Computed values

| compound | space group | system | theory | remark | result |
|---|---|---|---|---|---|
| gas-phase reaction Al(C2H5)Br2 → Al(CH2)Br2 + CH3 | - | - | a collision-limit estimate on CCSD(T)//PBE0-D3(BJ) with Lindemann falloff | not checked against measurements | log10 of the upper limit to the rate constant in s⁻¹ at 300 °C in 100 Pa of N2 -12.6 |
| amorphous SiO2 capacitor with Ru(0001) electrodes and 1.1 excess O atoms per nm² | - | Si atom (bonded to 3 O at 1.63 to 1.67 Å and 1 Si at 2.49 Å; 1.3 Å from the defect's centre; 4.4 Å into the amorphous SiO2 from the electrode's outer plane) at an O vacancy (3.8 Å into the amorphous SiO2 from the electrode's outer plane) in a stack | PBEsol ΔSCF on r²SCAN geometries | atoms' shifts narrowly missed their lab check; one small model of the interface; the oxide's binding energies are probably too high | Fermi-level-referenced Si 2p binding energy (calibrated with one measured line) 102.43 eV |
| amorphous Si2N2O with 1.7 NH2, 3.4 OH and 3.4 NH per nm² | - | reaction N-H* + Si3H8 → N-SiH2(SiH3)* + SiH4, 1.18 nm² cell, gas at 10 Pa | transition-state theory on rev-vdW-DF2//r²SCAN+rVV10 | this method missed its lab check on sticking probabilities; its edge-sharing tetrahedra may be unusually reactive; one patch of a glass that a learned potential made; the slab has a lower form; with estimated vibrations | log10 of the net rate per site in s⁻¹ at 150 °C, for this reaction in the absence of competing ones -14.6; log10 of the net rate per site in s⁻¹ at 250 °C, for this reaction in the absence of competing ones -12.0; log10 of the net rate per site in s⁻¹ at 350 °C, for this reaction in the absence of competing ones -10.3; log10 of the net rate per site in s⁻¹ at 450 °C, for this reaction in the absence of competing ones -9.0 |
| clean Cu(100) | - | ordered monolayer of the phosphonic acid C2H7O3P (R-PO(OH)2 → RPO3H* + ½ H2, R = ethyl), 5.26 molecules per nm², 2 per cell | BEEF-vdW on rev-vdW-DF2 geometries | this kind of calculation missed its lab check; such changes were mostly too negative; a proton has passed between the heads, so the equation gives their average form | overlayer-induced change in work function ΔW -0.71 eV |
| Nb | Im-3m | hop of a single Ta impurity into an adjacent Nb vacancy, 2.86 Å jump with fractional vector 0.5, 0.5, 0.5 | RPBE | not checked against measurements | saddle-point energy relative to the initial state 0.74 eV |
| adsorbed Cl2 on a fluorinated α-Al2O3 (0001) surface carrying 15.3 bridging F atoms per nm² | - | coverage 0.73 per nm², intact | ωB97M-V//r²SCAN+rVV10 | not checked against measurements | adsorbate binding energy Eb (more negative = stronger binding) -0.19 eV |
| rutile-phase TiO2 containing 2 Al in place of Ti and 1 vacant O site per 16 formula units | - | lowest arrangement found, (110) film strained 50% of the way to the lattice of IrO2, space group Cm | HSE06 on r²SCAN+rVV10 geometries | not checked against measurements; the rutile cell can't hold a distortion that may lower it; for one orientation of the dopants | calculated band gap Eg 3.58 eV |
| free-standing Hf0.5Zr0.5O2 slab (parent phase: polar orthorhombic Pca21, orientation: (010), cation layers: 6) | - | polar axis c, Hf and Zr in alternate planes, with 1 × (O replaced by 2 Cl) on each face per 27 Å² cell | one-shot HSE06 on r²SCAN+rVV10 orbitals and geometries | not checked against measurements; the k-mesh can miss a band edge | mean ionization potential (IP) of the top and bottom surfaces 8.43 eV; electron affinity χ (two-surface average) 3.87 eV; calculated band gap Eg (counting any surface states) 4.56 eV |
| monoclinic HfO2 | P21/c | Cu_{i}, net spin 1 μB at charge +2 and 0 μB at charge +1 | HSE06 | such values missed their lab check | Franck–Condon relaxation energy in charge state +2 after a vertical transition from charge state +1 1.91 eV; Franck–Condon relaxation energy in charge state +1 after a vertical transition from charge state +2 1.47 eV |
| hydrogen interstitial (H_i) in amorphous Ga-Zn oxide with Ga:Zn = 2:1 | - | mean over sites | HSE06 (relaxed in HSE06) | a learned potential made the glass; not checked against measurements; some of its traps are shallow in r2SCAN, and may ionise in a larger cell | energy of a hydroxyl group with two neighbouring trapped electrons, referenced to the hydride (net charge -1) -0.17 eV |
| fcc Al(111) with 3.6 O atoms per nm², deposited at random and annealed | - | mean of 2 samples, 111 Å² surface cell | LAK + Boltzmann transport | the same calculation in r2SCAN missed its lab check; the samples are probably one ordered structure | drift-momentum loss fraction 1 − p on electron scattering (specular = 0) 0.881; thickness-normalized surface resistivity contribution, Δρ·t per surface, thick film 8.52 μΩ cm nm |
| gaseous Si(OH)(OEt)3 | - | name: triethoxy(hydroxy)silane | binary-encounter-Bethe (BEB) theory on Hartree-Fock orbitals with an ωB97M-V threshold | not checked against measurements | electron-impact total ionization cross section (TICS) at 12 eV 0.168 Å²; electron-impact total ionization cross section (TICS) at 15 eV 1.46 Å²; electron-impact total ionization cross section (TICS) at 20 eV 5.99 Å²; electron-impact total ionization cross section (TICS) at 30 eV 13.9 Å²; electron-impact total ionization cross section (TICS) at 50 eV 21.3 Å²; electron-impact total ionization cross section (TICS) at 70 eV 23.5 Å² |
| homolytic cleavage of the Cr–F bond in gaseous CrF | - | - | ωB97M-V//ωB97X-D3(BJ) | not checked against measurements | bond cleavage energy at 0 K 4.97 eV |
| wurtzite Al0.67Sc0.33N with Be on 18.8% of the cation sites and compensating vacancies on 6.25% of the N sites | - | stress-free, one quasi-random Al23Sc16Be9N45 cell | PBEsol | not checked against measurements | a lattice parameter 3.309 angstrom; c-axis lattice constant 4.719 angstrom |
| gaseous ReO2F2⁺ | - | singlet, cation of: difluorodioxorhenium | ωB97X-D3(BJ) | - | Re Hirshfeld charge 1.27 e; Hirshfeld charge per O atom -0.09 e; Hirshfeld charge per F atom -0.05 e |
| tetragonal (P42/nmc) ZrO2 with Mg on 3.12% of the cation sites and Ta on 6.25% of the cation sites | - | stress-free, one quasi-random Zr29Ta2MgO64 cell | PBEsol | not checked against measurements | orientationally averaged ε∞ 5.56 |
| gaseous TaCl2(OMe) | - | name: dichloro(methoxo)tantalum | B2GP-PLYP-D3(BJ)//ωB97X-D3(BJ) | - | ΔE_elec(triplet − singlet) 0.12 eV |
| amorphous indium gallium zinc oxide with an atomic ratio of In:Ga:Zn = 3:1:2 | - | O atom (bonded to 1 In, 1 Ga and 2 Zn; 3.18 Å from the defect) at interstitial H (charge -1; as H on metal; nearest metals In at 1.8 Å, Ga at 2.2 Å, Zn at 2.3 Å, In at 3.1 Å and In at 3.3 Å) | r2SCAN | not checked against measurements; a learned potential made the glass; usually not the lowest form at this charge; without the cell's charged background, about 0.2 eV higher per unit of positive charge; with the core hole its sign may differ | O 1s XPS binding energy shift (initial-state approximation) referenced to the mean of all O sites in the defect-free film -0.02 eV; initial-state ΔBE(O 1s) vs. the same atom without the defect -0.22 eV |
| MoCp(CO)2(NO) adsorbed on Mo(110) precovered with 11.4 H per nm² | - | 1.75 nm² cell | rev-vdW-DF2 | this method missed its lab check on clean surfaces; an adsorbed state may be short-lived | adsorption energy ΔE_ads (exothermic negative) -5.33 eV |
| Ir | Fm-3m | P randomly substituted for Ir, 2.9 per 100 lattice sites | PBEsol | - | minimum P–P nearest-neighbor distance 3.17 angstrom; minimum interatomic distance r_min for P-Ir pairs 2.27 angstrom; minimum Ir–Ir nearest-neighbor distance 2.59 angstrom |
| Ru | P63/mmc | atomic C adsorbate on the (0001)-oriented surface, unreconstructed, with the A step (close-packed, with a square microfacet), on the vicinal (01-19) surface with terraces 10.5 Å wide on average, between A and B steps in turn, one C per 8.1 Å of step, with C in the terrace's middle, in an fcc hollow, bonded to 3 Ru of the terrace | PBEsol | - | height relative to the unrelaxed terrace 1.03 angstrom; shortest C-Ru interatomic distance 1.92 angstrom |
| wurtzite GaN | P63mc | H_{i}-N_{i}, charge +1, C1 symmetry, local vibrational mode: the 3rd highest of 7, mainly a stretch of N-N | r2SCAN | - | KE(defect N)/KE(mode) 0.51; fraction of the mode's kinetic energy on one N atom 1.34 Å from the defect N atom 0.48; polar angle θ of the displacement relative to c (defect N) 58 deg |
| W/a-Al2O3/W junction with (110)-oriented electrodes | - | Al atom (bonded to 6 O at 1.82 to 2.19 Å; 3.3 Å into the amorphous Al2O3 from the electrode's outer plane) in a stack | LAK ΔSCF on r²SCAN geometries | atoms' shifts narrowly missed their lab check; one small model of the interface; the stack has a lower, rebuilt form; the oxide's binding energies are probably too high | Fermi-level-referenced Al 2p binding energy (calibrated with one measured line) 75.47 eV |
| Al(C2H5)_ads → Al_ads + C2H5_ads on Al/Ni-terminated NiAl(110) | - | - | r²SCAN+rVV10//rev-vdW-DF2 | the same calculation in rev-vdW-DF2 missed its lab check | transition-state energy relative to the adsorbed reactant 1.60 eV |
| clean monoclinic ZrO2(-111) surface | - | surface Zr atom (bonded to 6 O, and to Cl of the adsorbate; 1.3 Å below the adsorbate-free surface's top heavy atom; one of 3 alike) beside reacted SiH2Cl2 (split into ClH2Si (on O and Zr) and Cl (on Zr)), coverage 0.75 per nm² | PBEsol ΔSCF on r²SCAN+rVV10 geometries | its lab check passed, but had no case like this; its calibration, in a metal, may not carry over; other products may be lower; less sure for a transition metal in a compound | binding energy Eb of the zirconium 3d5/2 level with respect to the vacuum level of the surface without adsorbates (calibrated to one measured line) 186.48 eV |
| Al3Pd2 | P-3m1 | site-exchange disorder, long-range order parameter 0.75, where 1 is ordered and 0 random | PBEsol | - | minimum Pd–Pd nearest-neighbor distance 2.62 angstrom; minimum interatomic distance r_min for Pd-Al pairs 2.38 angstrom; minimum Al–Al nearest-neighbor distance 2.53 angstrom |
| amorphous In-Ga-Zn oxide (In:Ga:Zn = 4:2:3) | - | O atom (bonded to 2 In, 1 Ga and 1 Zn; 3.44 Å from the defect) at interstitial H (charge +1; as a hydroxyl; nearest metals In at 2.6 Å, In at 2.7 Å, Zn at 2.9 Å, In at 3.2 Å and In at 3.3 Å) | r2SCAN | not checked against measurements; a learned potential made the glass; without the cell's charged background, about 0.2 eV higher per unit of positive charge; with the core hole its sign may differ | O 1s XPS binding energy shift (initial-state approximation) referenced to the mean of all O sites in the defect-free film 0.73 eV; initial-state ΔBE(O 1s) vs. the same atom without the defect 0.01 eV |
| 1,2,4-triazole adsorbed on amorphous Si3N4 with 4.3 NH2 and 4.3 NH per nm² | - | coverage 0.86 per nm², intact | r²SCAN+rVV10 | one small patch, and a learned potential made the glass; the surface is metastable, as it has a lower form | adsorbate charge state from Bader charge analysis (net charge, electron gain negative) -0.04 e; vacuum level shift upon adsorption 0.39 eV |
| Si–Br bond scission by OH⁻(aq) in the Si(SiH3)3–Br cluster representing a halogen-etched Si surface | - | 3 further explicit waters, etchant at 1 mol/L, direct path with no adduct | ωB97M-V/SMD//B3LYP-D4 | this method missed its lab check; no saddle was found, so a constrained structure stands in for it | electronic energy of the transition state relative to the separated reactants (Si-O forms, Si-Br breaks and H transfer) -26.6 kJ/mol |
| TiSi | Pnma | Ti on Si's site | RPBE + dilute-defect thermodynamics | not checked against measurements | effective formation energy at 300 °C in the stoichiometric crystal 3.18 eV; apparent defect formation energy at 300 °C, 0.2 at.% excess Si 6.42 eV; apparent defect formation energy at 300 °C, 0.2 at.% excess Ti 0.00 eV |
| Ge-Ge bond cleavage in Ge(GeH3)(OH)2-GeH3 (a cluster model of germanium) by HF2⁻ in aqueous solution | - | 3 further explicit waters, etchant at 1 mol/L, an alternative to the lowest path found, direct path with no adduct | ωB97M-V/SMD//B3LYP-D4 | this method missed its lab check; ωB97M-V's barriers for Ge and SiGe are far above those from measured etch rates | overall free-energy barrier ΔG‡ (25 °C, largest climb from the reactants or any earlier minimum) 136.0 kJ/mol |
| (101) face of alpha-cristobalite SiO2 carrying 4.9 hydroxyls per square nanometre as single silanols | - | adsorbed product of the step O-H* + HfCp2Me2 → O-Hf(C5H5)2Me* + CH4, coverage 0.61 per nm² | r²SCAN on r²SCAN+rVV10 geometries | the product may have lower forms | adsorption-induced vacuum level shift ΔE_vac (relative to the surface without adsorbate) -0.65 eV |